DFT results

rev-vdW-DF2 gives one Mo atom on free-standing monolayer 1H-TaS2 with one S vacancy in the upper face (where it lands from below) (remark: the same calculation in r2SCAN+rVV10 missed its lab check) an atom height above the monolayer mid-plane of -2.03 Å. r²SCAN+rVV10 predicts that one Sb atom on free-standing monolayer GaS with one S vacancy in the upper face (at the transition state for passing through) has an atom height above the monolayer mid-plane of -2.39 Å, an electrons lost by Sb according to Bader charge analysis of 0.04 e, a Sb magnetic moment (Hirshfeld) of 0.07 μ_B, a net spin moment of 1 μ_B, a minimum Sb–S separation of 2.42 Å and a minimum Sb–Ga separation of 2.51 Å. r²SCAN+rVV10 gives single Ga atom on freestanding 1H-WSe2 monolayer with one Se vacancy in the top Se layer (transition state for permeation through the layer) an atom height above the monolayer mid-plane of -0.61 Å, an electrons lost by Ga according to Bader charge analysis of 0.25 e, a Ga magnetic moment (Hirshfeld) of 0.03 μ_B, a net spin moment of 1 μ_B, a minimum Ga–Se separation of 2.24 Å and a minimum Ga–W separation of 2.29 Å. r²SCAN+rVV10 predicts that single In atom on unsupported 1H-phase WSe2 monolayer with a W vacancy and three of the Se atoms bonded to it also missing, cut from the upper face (in the ground-state configuration) has an atom height above the monolayer mid-plane of 0.61 Å, an electrons lost by In according to Bader charge analysis of 0.56 e, an In magnetic moment (Hirshfeld) of 0.02 μ_B, a net spin moment of 1 μ_B, a minimum In–Se separation of 2.60 Å and a minimum In–W separation of 2.79 Å. r²SCAN+rVV10 predicts that Nb/1T-HfSe2 monolayer with one upper-face Se monovacancy (one Nb atom, no substrate) (relaxed adsorption geometry, approach from above) (remark: this method missed its lab check) has an atom height above the monolayer mid-plane of 2.14 Å. r²SCAN+rVV10 gives Au/1T-PtSe2 monolayer with one upper-face Se monovacancy (one Au atom, no substrate) (transition state for permeation through the layer) an atom height above the monolayer mid-plane of 1.15 Å, an electrons lost by Au according to Bader charge analysis of -0.02 e, an Au magnetic moment (Hirshfeld) of 0.04 μ_B, a net spin moment of 1 μ_B, a minimum Au–Pt separation of 2.60 Å and a distortion energy of the sheet of 3.05 eV. r²SCAN+rVV10 gives Mg/1T-ZrS2 monolayer with one upper-face S monovacancy (one Mg atom, no substrate) (transition state for permeation through the layer) an atom height above the monolayer mid-plane of 1.15 Å, an electrons lost by Mg according to Bader charge analysis of 1.49 e, a minimum Mg–S separation of 2.46 Å, a minimum Mg–Zr separation of 2.93 Å and a distortion energy of the sheet of 2.36 eV. r²SCAN+rVV10 gives one Na atom on free-standing monolayer 1T-PtSe2 with one Se vacancy in the upper face (where it lands from below) (remark: this method missed its lab check) an atom height above the monolayer mid-plane of -3.14 Å.